Computed values

With r²SCAN+rVV10 shifted to the HSE06 gap, we obtain for UAc₂Na₃Te₆ (space group C2/m) a calculated blueshift of the absorption onset from the bandgap of 0.07 eV, an energy at which direct absorption first reaches 10 per micrometre of 3.49 eV, a direct optical absorption coefficient α at λ = 589 nm of 6.1 per μm and a theoretical maximum power conversion efficiency of a 0.5 μm thick solar cell from direct absorption of 28.5 %.